{"formula": "LiZr3N4", "sg": "R-3m", "xc": "r²SCAN", "net magnetization [μ_B/atom]": 0.00}
{"formula": "Zn2P2S6 (zinc hexathiohypodiphosphate)", "sg": "C2", "xc": "r²SCAN+rVV10", "computed monolayer E_g,dir − E_g [eV]": 0.32, "depth of the highest occupied state below the vacuum level in an isolated layer [eV]": 6.60, "vacuum level offset ΔE_vac between the two sides of an isolated layer [eV]": 0.00, "computed bandgap difference ΔE_g (isolated layer minus bulk crystal) [eV]": 0.22, "net sheet magnetisation of a free-standing layer [μB per nm²]": 0}
{"formula": "Sn2AcRbO6", "sg": "P4/mmm", "xc": "r²SCANh", "net magnetization [μ_B/atom]": 0.00}
{"formula": "BiMnO3 (bismuth manganese trioxide)", "sg": "C2/c", "xc": "r²SCAN+U", "cell volume per atom [A^3/atom]": 12.5}
{"formula": "LiPO3 (lithium metaphosphate)", "sg": "Pbcn", "xc": "G0W0 with the Bethe-Salpeter equation (from r²SCAN)", "computed optical energy gap from BSE on top of G0W0 [eV]": 8.87, "lowest direct excitonic transition energy from G₀W₀ and the Bethe–Salpeter equation [eV]": 8.87, "computed exciton binding energy E_b accounted for in the optical band gap [eV]": 1.09}
{"formula": "CsAuSe2O8", "sg": "C2/m", "xc": "HSE06", "computed minimum direct energy gap [eV]": 3.19}
{"formula": "CaSiF6 (calcium fluosilicate)", "sg": "R-3", "xc": "HSE06", "computed bandgap [eV]": 9.73}
{"formula": "GeIrO4", "sg": "P-42_1m", "xc": "r²SCANh", "largest local moment [μB]": 0.37, "J_s [T]": 0.00, "energy advantage of parallel spin alignment over the best alternative arrangement [meV per magnetic atom]": -31}
{"formula": "MnYbB4", "sg": "P4/mmm", "xc": "r²SCAN", "net magnetization [μ_B/atom]": 0.00}
{"formula": "CaMg2Ni7B2", "sg": "R-3m", "xc": "r²SCAN", "formation enthalpy [eV/atom]": -0.31}
{"formula": "Co2NbIn", "sg": "Fm-3m", "xc": "r²SCAN", "largest local moment [μB]": 1.23, "J_s [T]": 0.40, "abs((N_↑ − N_↓)/(N_↑ + N_↓)) at E_F [%]": 95, "energy advantage of parallel spin alignment over the best alternative arrangement [meV per magnetic atom]": 29}
{"formula": "Tl2Rh", "sg": "I4/mcm", "xc": "r²SCAN", "elastic shear modulus [GPa]": 28, "Young's modulus E [GPa]": 73}
{"formula": "HgPtRbCs", "sg": "F-43m", "xc": "r²SCAN", "cell volume per atom [A^3/atom]": 35.3}
{"formula": "NiLuGe2", "sg": "Cmcm", "xc": "r²SCAN", "theoretical density [g/cm³]": 9.30, "formation energy with respect to competing phases [meV atom⁻¹]": 27, "energy of cohesion [eV/atom]": 4.82, "D(E_F) [per eV per atom]": 0.35}
{"formula": "Mo2TiC2", "sg": "R-3m", "xc": "PBEsol", "net magnetization [μ_B/atom]": 0.00}
{"formula": "Cu3CoLa2Si4", "sg": "P4_2/nnm", "xc": "r²SCAN", "computed bandgap [eV]": 0.00}
{"formula": "IrGa3Se3", "sg": "Cm", "xc": "HSE06", "computed bandgap [eV]": 1.94}
{"formula": "V2CeB6", "sg": "Immm", "case": "treated as non-magnetic", "xc": "PBE", "formation enthalpy [eV/atom]": -0.71}
{"formula": "CuTi2ZrN", "sg": "Cmcm", "xc": "r²SCAN", "net magnetization [μ_B/atom]": 0.00}
{"formula": "Cr2CsCl3F3", "sg": "P-1", "xc": "r²SCAN+U+rVV10", "remark": "the magnetic order is undecided", "largest local moment [μB]": 3.10, "J_s [T]": 0.43, "abs((N_↑ − N_↓)/(N_↑ + N_↓)) at E_F [%]": 100, "energy advantage of parallel spin alignment over the best alternative arrangement [meV per magnetic atom]": 4}
{"formula": "TiEuO3Br", "sg": "C2/m", "xc": "the free ion's multiplets", "effective magnetic moment of the free f ion at room temperature [μB]": 3.1}
{"formula": "NaKO", "sg": "I-4", "xc": "r²SCANh", "net magnetization [μ_B/atom]": 0.00}
{"formula": "CaB2C2", "sg": "I4/mcm", "xc": "HSE06", "computed bandgap [eV]": 1.00}
{"formula": "NiCuBr4", "sg": "Pmn2_1", "xc": "r²SCAN+U+rVV10", "formation enthalpy [eV/atom]": -0.51}